When a shorted capacitor of polar (Pca21) ZrO2 (001) between W(110) electrodes (8 cation planes thick, bcc W strained to fit the film, abrupt single-domain model, polarization counted from cubic fluorite, with 1/2 O added and 1/2 H added for each outermost cation at its top interface, polarized away from the top interface) is calculated with LDA on r²SCAN+rVV10 geometries (remark: not checked against measurements; includes any change in the interface's reconstruction), the energy change from the stoichiometric interface (relative to O2 and H2 at 0 K, uncorrected) is -4.99 eV per OH added.